YZr3N4 (No. 194) was studied in r2SCAN+SOC, where its enthalpy of formation equals -1.94 eV/atom. Be2CuScTe4 (No. 121) was studied in DFT-LDA, where its enthalpy of formation equals -0.42 eV/atom. Zr4TaN4 (No. 87) was studied in vdW-DF3-opt2 (remark: doubtful: it includes the strain energy of another functional's geometry), where its enthalpy of formation equals -1.72 eV/atom. Co2Pt3Ni2 (No. 8) was studied in optPBE-vdW (remark: doubtful: it includes the strain energy of another functional's geometry), where its enthalpy of formation equals -0.02 eV/atom. Within r²SCAN, Ba2AsTaO6 (Fm-3m) is found to have an enthalpy of formation of -2.72 eV/atom. CaO4 (No. 10) was studied in rev-vdW-DF2, where its enthalpy of formation equals -1.19 eV/atom. ordered Nb3Al0.5Ga0.5 (No. 200) was studied in HSE (remark: doubtful: it includes the strain energy of another functional's geometry), where its enthalpy of formation equals -0.24 eV/atom. Within SevenNet-l3i5 (machine-learned potential), Ni3Cu5 (No. 99) is found to have an enthalpy of formation of 0.00 eV/atom. Pb2Cd2S3Te (No. 38) was studied in PET-MAD-S 1.6 (machine-learned potential), where its enthalpy of formation equals -0.57 eV/atom. Co2Pd8Ga (No. 12) was studied in BEEF-vdW (remark: doubtful: it includes the strain energy of another functional's geometry), where its enthalpy of formation equals -0.09 eV/atom. Mg2MnWO6 (No. 14) (spins ferromagnetic) was studied in SCAN (remark: doubtful: it includes the strain energy of another functional's geometry), where its enthalpy of formation equals -2.53 eV/atom. Within DFT-LDA, Cu3Nb2S8 (No. 164) (remark: doubtful: it includes the strain energy of another functional's geometry) is found to have an enthalpy of formation of -0.58 eV/atom.